First-principles data

According to r2SCAN+SOC, orthorhombic K2TlCl3 (Immm, No. 71) has a V/N of 31.8 Å3/atom.

According to SevenNet-l3i5 (machine-learned potential), a neutral Ru vacancy in Ti3RuCu2 (P4/mmm) (24-atom cell, from the pure elements) has a formation energy of 2.76 eV.

According to GGA-PBEsol, the (0001) rhombohedral MoPd2 surface (R-3m, No. 166) (d_slab = 13.5 Å) has a density of states within about 0.2 eV of the Fermi energy of 1.085 states/eV per atom.

According to r2SCAN+rVV10, Fe_W in 2H-tungsten diselenide (substitution level 1/8) has a unit-cell parameter a of 3.308 Å, a length of lattice vector c of 13.08 Å, an avg. dopant–NN distance (6 neighbors) of 2.475 Å and a ΔV_atom/V_atom of -0.066 %.